PdMoTiZr (110) in F-43m, no. 216, film thickness 4.5 Å | PBEsol | surface formation energy 2.0 J/m²
PdCaSeO6 in P312, no. 149 | MACE-MPA-0 (machine-learned potential) | formation energy from the elements -1.3 eV atom⁻¹
Mo3TiN4 in P6_3/mmc, no. 194, sulfur on the nitrogen site (S_N) (next to 6 Mo), 1 out of 16 | PBEsol | ΔE_sub 1.9 eV
VCa2N3 in Cmc2_1, no. 36, neutral missing nitrogen atom (Va_N) (5-fold site), pure-element reservoirs, 36-atom supercell | PBEsol | formation energy E_f 3.3 eV
InAl5P2BiAs3 in P1 | r²SCAN (remark: doubtful) | directional harmonic mean hole mass ⟨1/m_h*⟩⁻¹ 0.244 m0
CrF5 in C2/c, Cl substituting for F (site 2 of 3), 1 in 30 | HSE06 (remark: doubtful) | computed largest spacing between adjacent energy levels near the Fermi level 1.492 eV
PuSe in Fm-3m | MACE-MPA-0 (machine-learned potential) | K_0 64 GPa; vs measured: bulk modulus 98 GPa
TaNb2N3 in P-3m1, neutral N vacancy (site 2 of 4), 48-atom cell, from the pure elements | HSE06 (remark: doubtful: it includes the strain energy of another functional's geometry) | formation energy E_f 3.2 eV
BaSb2P in C2/m, no. 12, neutral missing barium atom (v_Ba), pure-element reservoirs, 32-atom supercell | PBEsol | formation energy E_f 3.8 eV
NbRb2SeCl5 in I4mm, no. 107 | M08-SO | computed largest spacing between adjacent energy levels near the Fermi level 5.187 eV | computed energy gap between occupied and unoccupied states 5.187 eV
Sn2NbHfS8 in Pm, no. 6 | LDA | D(E) averaged from about 0.4 eV below to about 0.4 eV above E_F 0.268 states/eV per atom
MnCa2N3 in P-1, no. 2 | PBEsol | a-axis lattice constant 5.294 angstrom | lattice parameter b 5.635 angstrom | c-axis length 6.234 angstrom | density 3.790 g/cm3 | mean nearest-neighbour distance 1.945 angstrom | minimum nearest-neighbour distance 1.698 angstrom
Ta2Mo in C2/m, W substituting for Mo, 1 in 12 | vdW-DF-cx | D(E) averaged from about 0.4 eV below to about 0.4 eV above E_F 0.863 states/eV per atom
Co3Si (100) in Cmcm, no. 63, film thickness 9.3 Å | BLYP (remark: doubtful: it includes the strain energy of another functional's geometry) | surface formation energy 2.2 J/m²
Hf2STe3 in Pm, no. 6, arsenic on the tellurium site (As_Te) (site 2 of 3), 1 out of 12 | PET-OMat-S (machine-learned potential) (remark: doubtful: it includes the strain energy of another functional's geometry) | ΔE_sub 0.9 eV
Mo4VGe3 (101) in I4/mcm, no. 140, film thickness 4.3 Å | PET-MAD-S 1.6 (machine-learned potential) | surface formation energy 1.9 J/m²